Simulation summary

Task: estimate the rev-vdW-DF2//r2SCAN+rVV10 result for the reaction O-WF5* + MeNH2 → O-WF4(NHMe)* + HF (co-reactant's ligand exchange; following O-H* + WF6 → O-WF5* + HF; the grafted W is bonded to one O of the surface) on α-cristobalite SiO$_{2}$(101) surface with 4.9 single silanol groups/nm² (1.63 nm² surface cell) (remark: not checked against measurements).
Answer: adsorption energy prior to reaction (negative values indicate binding) -0.93 eV, overall reaction energy ΔE (isolated reactants → isolated products) -0.03 eV, reaction energy from isolated reactants to adsorbed products (before desorption) -0.49 eV and desorption energy E$_{des}$ of the gaseous product 0.47 eV